Calculated properties

r2SCAN predicts that CdZnO2 (P3m1) has a principal component of the electric field gradient at the cadmium site of 7.24 ×10²¹ V/m², a cadmium electric field gradient (EFG) asymmetry parameter of 0.00, a principal component of the electric field gradient at the zinc site of -5.58 ×10²¹ V/m², a zinc electric field gradient (EFG) asymmetry parameter of 0.00, a magnitude of the Zn quadrupole coupling constant of 16.5 MHz and a position of the highest-frequency peak in the zinc NQR spectrum of 4.94 MHz.

r2SCAN+U gives DyMn2O5 (Pbam, No. 55) an average QTAIM atomic volume of Dy of 12.9 Å³, an average QTAIM atomic volume of Mn of 7.7 Å³ and an average QTAIM atomic volume of O of 11.8 Å³.

r2SCAN+rVV10 shifted to the HSE06 gap gives CrGeS3 (R-3, No. 148) a refractive index in the long-wavelength limit of 2.81, an ion-clamped dielectric constant of 7.92, an index of refraction n for 589 nm light of 3.12, a long-wavelength refractive-index anisotropy of 0.361, a birefringence at a wavelength of 589 nm of 0.474 and a lowest photon energy with direct absorption coefficient α_dir ≥ 1 μm⁻¹ of 2.51 eV.

r2SCAN predicts that Zn4GaAl5 (C2/m, No. 12) has an absorptive part of the interband relative permittivity at 3 eV of 4.7 and an absorptive part of the interband relative permittivity at 5 eV of 1.2.

r2SCAN+rVV10 predicts that AgCu2Se2 (P-3m1, No. 164) has a number of 4d electrons per silver atom in filled states of 9.9, an occupied Ag 4d band center relative to the Fermi level of -4.02 eV, a number of 3d electrons per copper atom in filled states of 9.6, an occupied Cu 3d band center relative to the Fermi level of -2.56 eV, a number of 4p electrons per selenium atom in filled states of 4.8 and an occupied Se 4p band center relative to the Fermi level of -3.07 eV.

r2SCAN+rVV10 gives C5H12BaCl2O11P2 (C2/m) a hull distance of 195 meV per atom, a cohesive energy of 4.51 eV per atom and a volumetric mass density of 2.33 g/cm3.

r2SCAN gives Sr4MgFe2O6S2 (P-4m2, No. 115) a formation energy from the elements of -2.4 eV per atom.

r2SCAN+rVV10 gives PbC10N2H8Br2 (C2/m, No. 12) a second-order elastic constant C44 of 0.7 GPa, a second-order elastic constant C55 of 9.5 GPa, a second-order elastic constant C66 of 2.8 GPa, a second-order elastic constant C15 of -6.4 GPa, a second-order elastic constant C25 of 0.0 GPa and a second-order elastic constant C35 of 0.3 GPa.

r2SCAN gives pyrite-type lead(IV) oxide an average Pb Bader charge of 2.18 e and an average O Bader charge of -1.09 e.

r2SCAN+rVV10 gives Cs4Y3NpS8 (R-3m, No. 166) a volume of 29 Å^3/atom.

r2SCAN+rVV10 predicts that FrHgPuSe3 (Cmcm, No. 63) has a magnetization M of 0.8 μB per atom.

r2SCAN predicts that 155Gd Mössbauer spectroscopy of GdCd2 (P6/mmm, No. 191) has a gadolinium isomer shift δIS (rel. to source in SmPd3 matrix) of 0.43 mm/s, a gadolinium nuclear quadrupole coupling e²Qq of -2.75 mm/s, a principal component of the electric field gradient at the gadolinium site of -6.25 ×10²¹ V/m² and a gadolinium electric field gradient (EFG) asymmetry parameter of 0.00.

r2SCAN gives Cs7Au5O2 (Immm) an average QTAIM atomic volume of Cs of 36.5 Å³, an average QTAIM atomic volume of Au of 42.9 Å³ and an average QTAIM atomic volume of O of 16.0 Å³.

r2SCAN predicts that Sc4PtSnO (Cmcm, No. 63) has a number of 5p electrons per tin atom in filled states of 3.5, an occupied Sn 5p band center relative to the Fermi level of -2.31 eV, a number of 2p electrons per oxygen atom in filled states of 4.9 and an occupied O 2p band center relative to the Fermi level of -6.43 eV.

r2SCAN gives Sc2ZrCo3 (P-3m1, No. 164) a DOS at the Fermi level of 0.38 per eV per atom.

r2SCAN predicts that PdAu5Zn2 (Pbam) has a reflectance at a wavelength of 450 nm of 51 %, a reflectance at a wavelength of 550 nm of 60 %, a reflectance at a wavelength of 633 nm of 68 % and a reflectance at a wavelength of 650 nm of 69 %.